Task: estimate the r²SCAN result for ordered Sn0.25Ge0.25Si0.5O2 in P1 (remark: doubtful).
Answer: hole mass (harmonic mean over directions) 4.460 m_e

Task: estimate the r2SCAN+D3(BJ) result for ordered FrBr0.8I0.2 in Immm (remark: doubtful).
Answer: hole mass (harmonic mean over directions) 1.270 m_e

Task: estimate the mBJ result for Ga4AsP2Bi in P-42m.
Answer: hole mass (harmonic mean over directions) 0.151 m_e

Task: estimate the LDA result for a sheet of InGaSSe in P3m1 (1 layer).
Answer: hole mass (harmonic mean over directions) 0.274 m_e

Task: estimate the PBEsol result for the barium yttrium lithium selenide BaYLiSe3 in P21/m (remark: doubtful).
Answer: hole mass (harmonic mean over directions) 0.804 m_e

Q: What does r²SCAN give for ordered ZnSi0.75Ge0.25O3 in P-1?
A: The hole mass (harmonic mean over directions) is 2.182 m_e and the energy of mixing from ZnGeO3 and ZnSiO3 in the Pnma structure is 5.767 meV/atom.

Q: What does r²SCAN give for Al2B4As3PSb2 in Cm?
A: The hole mass (harmonic mean over directions) is 0.251 m_e, the shear modulus (Hill average) is 74.85 GPa, the Young's modulus (Hill average) is 179.5 GPa, the energy of mixing from AlB2P2Sb and AlB2As2Sb in the P3m1 structure is -22.15 meV/atom, the Poisson's ratio (Hill average) is 0.199 and the Vickers hardness (empirical estimate) is 11.30 GPa.

Q: What does r²SCAN give for ordered Cs2PdTe0.5Se1.5 in Pm?
A: The hole mass (harmonic mean over directions) is 0.945 m_e, the shear modulus (Hill average) is 10.24 GPa, the Young's modulus (Hill average) is 27.08 GPa, the Poisson's ratio (Hill average) is 0.323, the longitudinal speed of sound in a polycrystal is 2.699 km/s and the transverse speed of sound in a polycrystal is 1.381 km/s.

Task: estimate the PBEsol+U result for the calcium zinc arsenide CaZnAs in C2/m.
Answer: hole mass (harmonic mean over directions) 0.685 m_e

Q: What does r²SCAN give for Rb2Ga2Se3S in P1?
A: The hole mass (harmonic mean over directions) is 1.463 m_e, the shear modulus (Hill average) is 7.48 GPa, the Young's modulus (Hill average) is 19.38 GPa, the Poisson's ratio (Hill average) is 0.295, the longitudinal speed of sound in a polycrystal is 2.597 km/s and the transverse speed of sound in a polycrystal is 1.399 km/s.

Q: What does PBEsol give for the barium indium oxide Ba2In2O5 in C2/m (remark: doubtful)?
A: The hole mass (harmonic mean over directions) is 1.033 m_e.

Task: estimate the r²SCAN result for BeZn3SeTe3 in Cm.
Answer: hole mass (harmonic mean over directions) 0.350 m_e, shear modulus (Hill average) 28.66 GPa, Young's modulus (Hill average) 73.17 GPa, Poisson's ratio (Hill average) 0.276, longitudinal speed of sound in a polycrystal 4.139 km/s and transverse speed of sound in a polycrystal 2.301 km/s